Computed values

formula, symmetry, system, functional, surface energy σ [J/m²]
CsCl-type FeSi, -, "(110) surface, ISPIN = 1", DFT (r2SCAN), 1.86
Cu2Te3, #12, (111) surface, rev-vdW-DF2, 0.41
AuAgSe, #12, (11-1) surface, DFT (r2SCAN), 0.27
Hg13Te12, #111, (001) surface, r2SCAN+rVV10, 0.14
RaN2O6, #11, (001) surface, r2SCAN+rVV10, 0.16
PtBaGe, #198, (110) surface, DFT (r2SCAN), 0.84
pyrochlore Mn2Tl2O7, -, (331) surface, DFT (r2SCAN), 1.26
CuPdY3, #146, (10-11) surface, DFT (r2SCAN), 1.07